DFT results

r2SCAN+rVV10 gives Nb₂S₂SeTe in Pm a ρ of 5.627 g/cm3, a ⟨d_NN⟩ of 2.539 Å, a lattice parameter a of 5.997 Å, a cell length b of 3.454 Å, a cell parameter along the c axis of 6.821 Å and an interaxial angle β in the conventional cell of 107.5 °.
PBEsol predicts that Ta3Pd in Cmmm (at 8 GPa) has a V/N of 16.2 Å³/atom.
HSE06 predicts that MgCN2 in R-3m (-2% uniaxial strain along [0001]) has an electron effective mass m* of 0.87 m_0.
TASK predicts that PbTiO₃ in R3m (with the lattice vectors of PbHfO₃) has an energy at which optical absorption first reaches 10 per micrometre of 4.000 eV, an optical reflectivity at a wavelength of 589 nm of 16.68 %, a refractive index at 589 nm of 2.381, a 589 nm extinction coefficient of 0.000, a refractive index at 193 nm of 2.409 and a 193 nm extinction coefficient of 0.969. Experiment gives unstrained PbTiO3 (tetragonal, P4mm) a refractive index of 2.75 (at 589 nm).